Calculated properties

compound & space group & method & result \\
\hline
Ca2AuSn & Amm2 & r2SCAN meta-GGA & minimum Au–Sn interatomic distance 3.01 Å; minimum Ca–Au interatomic distance 3.17 Å; minimum Ca–Sn interatomic distance 3.19 Å \\
tetragonal AuLaSr$_2$ & P4mm & r2SCAN meta-GGA & minimum La–Au interatomic distance 3.14 Å; minimum Sr–Au interatomic distance 3.42 Å; shortest Sr–Sr distance 3.88 Å \\
monoclinic CrMnBa$_2$O$_6$ & C2/m & r²SCAN+U & minimum Cr–O interatomic distance 1.89 Å; minimum Mn–O interatomic distance 1.89 Å; minimum Ba–O interatomic distance 2.86 Å \\
monoclinic CoCa$_3$C$_4$ & C2/m & r2SCAN meta-GGA & shortest C–C distance 1.30 Å; minimum Co–C interatomic distance 1.80 Å; minimum Ca–C interatomic distance 2.55 Å \\
hexagonal Sn$_2$Ga$_3$NiSc$_3$ & P-62m & r2SCAN meta-GGA & minimum Ni–Ga interatomic distance 2.55 Å; minimum Sc–Ni interatomic distance 2.61 Å; minimum Ga–Sn interatomic distance 2.81 Å \\
tetragonal SnPd$_{15}$Y$_4$ & P4/mmm & r2SCAN meta-GGA & shortest Pd–Pd distance 2.80 Å; minimum Pd–Sn interatomic distance 2.80 Å; minimum Y–Pd interatomic distance 2.88 Å \\
orthorhombic IrHfGe & Pnma & r2SCAN meta-GGA & minimum Ir–Ge interatomic distance 2.49 Å; minimum Hf–Ge interatomic distance 2.80 Å \\
trigonal SnIn$_2$Ag & P-3m1 & r2SCAN meta-GGA & minimum Ag–Sn interatomic distance 2.85 Å; minimum Ag–In interatomic distance 2.92 Å \\
tetragonal Fe$_2$KS$_2$ & I4/mmm & r2SCAN meta-GGA & minimum Fe–S interatomic distance 2.37 Å; minimum K–S interatomic distance 3.31 Å \\
orthorhombic Sn$_2$NpNiO$_8$ & Cmmm & r²SCAN+U & minimum Np–O interatomic distance 2.02 Å; minimum Sn–O interatomic distance 2.03 Å; minimum Ni–O interatomic distance 2.09 Å \\
Pb3(PO4)2 & C2/c & r2SCAN meta-GGA & minimum P–O interatomic distance 1.53 Å; minimum Pb–O interatomic distance 2.37 Å \\
tetragonal Al$_2$Ni$_9$Mg & P4/mmm & r2SCAN meta-GGA & minimum Ni–Al interatomic distance 2.48 Å; shortest Ni–Ni distance 2.48 Å; minimum Mg–Ni interatomic distance 2.52 Å \\
triclinic C$_{11}$H$_{12}$N$_4$O & P-1 & r²SCAN+rVV10 & minimum H–N interatomic distance 1.02 Å; minimum C–H interatomic distance 1.08 Å; minimum C–O interatomic distance 1.24 Å; minimum C–N interatomic distance 1.33 Å; shortest N–N distance 1.34 Å \\
cubic GaRuNiTi & F-43m & r2SCAN meta-GGA & minimum Ni–Ga interatomic distance 2.58 Å; minimum Ti–Ni interatomic distance 2.58 Å; minimum Ti–Ru interatomic distance 2.58 Å \\
tetragonal InClF2 & P42/mnm & r2SCAN meta-GGA & minimum In–F interatomic distance 2.09 Å; minimum In–Cl interatomic distance 2.51 Å \\
CoInUS3 & Cmcm & r2SCAN meta-GGA & minimum Co–S interatomic distance 2.27 Å; minimum U–S interatomic distance 2.71 Å; minimum In–S interatomic distance 3.21 Å \\
SrAgIn2 & R3m & r2SCAN meta-GGA & minimum Ag–In interatomic distance 2.77 Å; minimum Sr–Ag interatomic distance 3.35 Å \\
orthorhombic Ru$_{10}$Nb$_3$Hf$_3$B$_4$ & Amm2 & r2SCAN meta-GGA & minimum Ru–B interatomic distance 2.20 Å; minimum Nb–Ru interatomic distance 2.64 Å; minimum Nb–B interatomic distance 2.68 Å; minimum Hf–B interatomic distance 2.70 Å \\
orthorhombic InRh$_6$Mn$_5$ & Immm & r2SCAN meta-GGA & minimum Mn–Rh interatomic distance 2.61 Å; minimum Rh–In interatomic distance 2.69 Å \\
Tl3AcAs2O6 & P-3m1 & r2SCAN meta-GGA & minimum As–O interatomic distance 1.76 Å; minimum Ac–O interatomic distance 2.47 Å; minimum Tl–O interatomic distance 2.97 Å \\
rhombohedral Zn$_{15}$Mg$_2$Sr$_2$ & R-3m & r2SCAN meta-GGA & shortest Zn–Zn distance 2.62 Å; shortest Mg–Mg distance 2.78 Å; minimum Sr–Mg interatomic distance 3.21 Å \\
C10H10N2O2S & Cc & r²SCAN+rVV10 & minimum H–N interatomic distance 1.04 Å; minimum C–H interatomic distance 1.08 Å; minimum C–O interatomic distance 1.21 Å; minimum C–N interatomic distance 1.32 Å; minimum C–S interatomic distance 1.74 Å \\
Am2Pd3AuSi4 & P-4m2 & r2SCAN meta-GGA & shortest Si–Si distance 2.35 Å; minimum Pd–Si interatomic distance 2.47 Å; minimum Au–Si interatomic distance 2.52 Å; minimum Am–Si interatomic distance 3.19 Å \\
triclinic C$_{21}$H$_{16}$NOP & P-1 & r²SCAN+rVV10 & minimum H–N interatomic distance 1.04 Å; minimum C–H interatomic distance 1.08 Å; minimum C–O interatomic distance 1.25 Å; shortest C–C distance 1.36 Å; minimum C–N interatomic distance 1.37 Å; minimum C–P interatomic distance 1.83 Å \\